We ran r2SCAN on La solute atom at the [1-10]-axis Σ3 symmetric tilt CSL boundary on the (112) plane of bcc Mo (substituting on the most compressed Mo site, one solute atom per 0.73 nm²) (remark: this method missed its lab check) and found that its segregation energy relative to a substitutional site in bulk Mo (negative = favorable segregation) is -0.04 eV.